PET-OMat-S (machine-learned potential) gives Sr2Ni4Mg3Zn3 in Cmmm a formation energy per atom of -0.15 eV per atom.
PBEsol predicts that Fe3Pt4Si in I4/mmm has a formation energy per atom of -0.29 eV per atom.
HSE06 gives CsScSe2 in C2/c (remark: doubtful: it includes the strain energy of another functional's geometry) a formation energy per atom of -1.70 eV per atom.
PET-MAD-S 1.6 (machine-learned potential) gives Mg2Y6N in Fm-3m a formation energy per atom of -0.46 eV per atom.